First-principles data

With DFT-PBE, we obtain for Cr2AlVSe6 (R3) (remark: doubtful: it includes the strain energy of another functional's geometry) a formation energy per atom of -0.68 eV atom⁻¹. Calculations on GeCo (Pm-3m) (spin-polarized, FM) with DFT (LDA) yield a net magnetization of 0.39 Bohr magnetons per atom. With PET-OMAD-S+D3(BJ) (machine-learned potential), we obtain for Pb2ZrTiO6 (P4mm) (-3% [110] uniaxial strain) (remark: doubtful: it relaxed to a cell whose proportions differ from the given one's by over 8%) a volume of 12.9 Å³ per atom. Calculations on ZnCNi3 (Pm-3m) with MACE-MPA-0 (machine-learned potential) yield a volume of 10.6 Å³ per atom.